Al dangling bond (backed by three N) near the interface of Si₃N₄ on the polar faces of Al₀.₂₅Ga₀.₇₅N, 0.7 Å into the Al0.25Ga0.75N from interface 1, the metal face, (0001), of Al0.25Ga0.75N against Si3N4, total charge 0, reaction: Al-H + H′2 → Al-H′ + HH′ by r2SCAN+rVV10 (remark: one path at one site in one model; not checked against measurements) → energy of the initial state relative to the neutral passivated site alone and H2 in the gas 0.67 eV, energy of the final state relative to the neutral passivated site alone and H2 in the gas 0.67 eV
an O dangling bond (backed by one Si) near the interface of SiO2 on Si(001), 3.8 Å into the amorphous SiO2 from interface 1, total charge 0, reaction: O-H + H′2 → O-H′ + HH′ by DFT-HSE06 (remark: one path at one site in one model; the reactants have a lower arrangement; this method missed its lab check) → energy of the initial state relative to the neutral passivated site alone and H2 in the gas 0.14 eV
N dangling bond (backed by two Si and one Ga) near the interface of Si₃N₄ on the polar faces of GaN, 1.1 Å into the amorphous Si3N4 from interface 1, the Ga face, (0001), of GaN against Si3N4, total charge 0, reaction: N-H + H′2 → N-H′ + HH′ by RPBE (remark: one path at one site in one model; not checked against measurements) → energy of the initial state relative to the neutral passivated site alone and H2 in the gas 1.17 eV, energy of the transition state relative to the neutral passivated site alone and H2 in the gas 4.06 eV, energy of the final state relative to the neutral passivated site alone and H2 in the gas 1.17 eV